DFT results

r2SCAN+U gives grattarolaite (Fe3O3(PO4)) (temperature: 300 K) a median free path ℓ of the phonons that carry heat of 18 nm, a κ-weighted median phonon speed of 3.2 km s⁻¹ and a median lifetime of heat-carrying phonons of 6.0 ps.
r2SCAN gives monoclinic ZrO2 (space group #14) (temperature: 300 K) a median free path ℓ of the phonons that carry heat of 25 nm, a κ-weighted median phonon speed of 3.6 km s⁻¹ and a median lifetime of heat-carrying phonons of 6.5 ps.
r2SCAN predicts that LaSc3S6 (space group P21/m) (at 600 K) has a median free path ℓ of the phonons that carry heat of 9.7 nm, a κ-weighted median phonon speed of 2.8 km s⁻¹ and a median lifetime of heat-carrying phonons of 3.5 ps.
r2SCAN+rVV10 predicts that Ba2YGaTe5 (space group #36) (temperature: 300 K) has a median free path ℓ of the phonons that carry heat of 23 nm, a κ-weighted median phonon speed of 1.4 km s⁻¹ and a median lifetime of heat-carrying phonons of 14 ps.
r2SCAN predicts that BaBe2(BO3)2 (space group #70) (temperature: 300 K) has a median free path ℓ of the phonons that carry heat of 7.8 nm, a κ-weighted median phonon speed of 2.8 km s⁻¹ and a median lifetime of heat-carrying phonons of 3.4 ps.
r2SCAN gives Bi2MgHfO6 (space group #146) (temperature: 300 K) a median free path ℓ of the phonons that carry heat of 40 nm, a κ-weighted median phonon speed of 2.4 km s⁻¹ and a median lifetime of heat-carrying phonons of 14 ps.
r2SCAN predicts that W2N (space group #194) (temperature: 600 K) has a median free path ℓ of the phonons that carry heat of 62 nm, a κ-weighted median phonon speed of 2.2 km s⁻¹ and a median lifetime of heat-carrying phonons of 23 ps.
r2SCAN gives sillenite Bi12GeO20 (temperature: 300 K) a median free path ℓ of the phonons that carry heat of 9.2 nm, a κ-weighted median phonon speed of 1.6 km s⁻¹ and a median lifetime of heat-carrying phonons of 6.0 ps.
r2SCAN predicts that Ba2PtZrO6 (space group Fm-3m) (at 600 K) has a median free path ℓ of the phonons that carry heat of 20 nm, a κ-weighted median phonon speed of 3.1 km s⁻¹ and a median lifetime of heat-carrying phonons of 5.3 ps.
r2SCAN predicts that Ca2PtGaO6 (space group P21/c) (at 300 K) has a median free path ℓ of the phonons that carry heat of 38 nm, a κ-weighted median phonon speed of 3.3 km s⁻¹ and a median lifetime of heat-carrying phonons of 10 ps.
r2SCAN gives BaRhAsO6 (space group #149) (temperature: 600 K) a median free path ℓ of the phonons that carry heat of 9.7 nm, a κ-weighted median phonon speed of 2.6 km s⁻¹ and a median lifetime of heat-carrying phonons of 4.3 ps.
r2SCAN+rVV10 gives Ba3OSe2 (space group #15) (temperature: 300 K) a median free path ℓ of the phonons that carry heat of 12 nm, a κ-weighted median phonon speed of 1.6 km s⁻¹ and a median lifetime of heat-carrying phonons of 5.9 ps.
r2SCAN+U gives MnCrSb2O8 (space group #65) (temperature: 600 K) a median free path ℓ of the phonons that carry heat of 19 nm, a κ-weighted median phonon speed of 3.8 km s⁻¹ and a median lifetime of heat-carrying phonons of 5.1 ps.
r2SCAN predicts that Mg3CdO4 (space group #65) (temperature: 300 K) has a median free path ℓ of the phonons that carry heat of 23 nm, a κ-weighted median phonon speed of 3.8 km s⁻¹ and a median lifetime of heat-carrying phonons of 6.6 ps.
r2SCAN gives CuInW2O8 (space group #15) (temperature: 600 K) a median free path ℓ of the phonons that carry heat of 7.6 nm, a κ-weighted median phonon speed of 2.3 km s⁻¹ and a median lifetime of heat-carrying phonons of 3.3 ps.
r2SCAN gives rankinite (Ca3Si2O7) (temperature: 300 K) a median free path ℓ of the phonons that carry heat of 12 nm, a κ-weighted median phonon speed of 3.6 km s⁻¹ and a median lifetime of heat-carrying phonons of 3.4 ps.
r2SCAN+U predicts that CrNbF6 (space group #2) (temperature: 300 K) has a median free path ℓ of the phonons that carry heat of 7.3 nm, a κ-weighted median phonon speed of 2.9 km s⁻¹ and a median lifetime of heat-carrying phonons of 2.6 ps.
r2SCAN+U predicts that BiNi2ScO6 (space group #146) (temperature: 600 K) has a median free path ℓ of the phonons that carry heat of 44 nm, a κ-weighted median phonon speed of 3.1 km s⁻¹ and a median lifetime of heat-carrying phonons of 12 ps.
r2SCAN predicts that MgAuO2 (space group #65) (temperature: 600 K) has a median free path ℓ of the phonons that carry heat of 15 nm, a κ-weighted median phonon speed of 3.0 km s⁻¹ and a median lifetime of heat-carrying phonons of 5.9 ps.
r2SCAN+U predicts that NiAu2GeO4 (space group P2/m) (at 600 K) has a median free path ℓ of the phonons that carry heat of 24 nm, a κ-weighted median phonon speed of 2.8 km s⁻¹ and a median lifetime of heat-carrying phonons of 9.8 ps.
r2SCAN+rVV10 gives RbDyS2 (space group #166) (temperature: 600 K) a median free path ℓ of the phonons that carry heat of 12 nm, a κ-weighted median phonon speed of 2.0 km s⁻¹ and a median lifetime of heat-carrying phonons of 6.0 ps.
r2SCAN+U gives MnSnTeO6 (space group #163) (temperature: 600 K) a median free path ℓ of the phonons that carry heat of 19 nm, a κ-weighted median phonon speed of 2.9 km s⁻¹ and a median lifetime of heat-carrying phonons of 5.4 ps.
r2SCAN gives B6C (space group #166) (temperature: 300 K) a median free path ℓ of the phonons that carry heat of 280 nm, a κ-weighted median phonon speed of 8.5 km s⁻¹ and a median lifetime of heat-carrying phonons of 29 ps.
r2SCAN+U predicts that Y2NiPdO6 (space group #14) (temperature: 600 K) has a median free path ℓ of the phonons that carry heat of 14 nm, a κ-weighted median phonon speed of 3.1 km s⁻¹ and a median lifetime of heat-carrying phonons of 3.1 ps.
r2SCAN gives Ca2RuO4 (space group #61) (temperature: 600 K) a median free path ℓ of the phonons that carry heat of 14 nm, a κ-weighted median phonon speed of 3.3 km s⁻¹ and a median lifetime of heat-carrying phonons of 3.6 ps.
r2SCAN+rVV10 predicts that SnGe2As3 (space group #12) (temperature: 300 K) has a median free path ℓ of the phonons that carry heat of 86 nm, a κ-weighted median phonon speed of 1.9 km s⁻¹ and a median lifetime of heat-carrying phonons of 44 ps.
r2SCAN+rVV10 gives CdAs2 (space group #92) (temperature: 600 K) a median free path ℓ of the phonons that carry heat of 84 nm, a κ-weighted median phonon speed of 1.9 km s⁻¹ and a median lifetime of heat-carrying phonons of 29 ps.
r2SCAN+U gives MnSO4 (space group #31) (temperature: 300 K) a median free path ℓ of the phonons that carry heat of 13 nm, a κ-weighted median phonon speed of 2.8 km s⁻¹ and a median lifetime of heat-carrying phonons of 4.7 ps.
r2SCAN+U predicts that SrMnSeO6 (space group P312) (at 600 K) has a median free path ℓ of the phonons that carry heat of 13 nm, a κ-weighted median phonon speed of 3.1 km s⁻¹ and a median lifetime of heat-carrying phonons of 4.5 ps.
r2SCAN+rVV10 predicts that BaTbAgTe3 (space group #63) (temperature: 300 K) has a median free path ℓ of the phonons that carry heat of 22 nm, a κ-weighted median phonon speed of 1.6 km s⁻¹ and a median lifetime of heat-carrying phonons of 14 ps.
r2SCAN predicts that chalcopyrite CuInSe2 (space group I-42d) (at 300 K) has a median free path ℓ of the phonons that carry heat of 290 nm, a κ-weighted median phonon speed of 2.1 km s⁻¹ and a median lifetime of heat-carrying phonons of 120 ps.
r2SCAN+rVV10 gives InAl4Sb5 (space group #44) (temperature: 300 K) a median free path ℓ of the phonons that carry heat of 520 nm, a κ-weighted median phonon speed of 2.3 km s⁻¹ and a median lifetime of heat-carrying phonons of 230 ps.